Simulation summary

KBeN (Cmce)
functional: PET-OMat-S (machine-learned potential)
remark: doubtful: it relaxed to a cell whose proportions differ from the given one's by over 8%
ΔHf: -0.5 eV/atom

Y2PdAuAl4 (Amm2)
functional: DFT (PBEsol)
θD^el: 385.7 K

LiGeP (R3m)
functional: DFT (r2SCAN)
calculated lowest direct bandgap: 1.780 eV

SnTe (Cmcm)
functional: SCAN+rVV10
N(E) within ~0.2 eV of EF: 0.173 states/eV per atom
⟨vF⟩: 6.311 10⁵ m/s

CsKPdGe2 (P-6m2), -1% biaxial strain in the (10-10) plane
functional: PET-OMAD-S (machine-learned potential)
remark: without LO-TO splitting
maximum zone-center phonon frequency (no LO-TO splitting): 390 1/cm

Ca2AuO2Br (R-3m)
functional: DFT (r2SCAN)
static relative permittivity: 9

Ti3Cu (Pm-3n)
functional: OFR2
remark: doubtful: it includes the strain energy of another functional's geometry
ΔHf: -0.1 eV/atom

Cd4SSeTe2 (R3m)
functional: DFT (PBEsol)
Hill-averaged shear modulus GH: 14.57 GPa
Young's modulus E in the Hill approximation: 39.60 GPa
elastic tensor component C11: 69.98 GPa
elastic tensor component C12: 36.57 GPa
elastic tensor component C13: 33.12 GPa
elastic tensor component C33: 76.73 GPa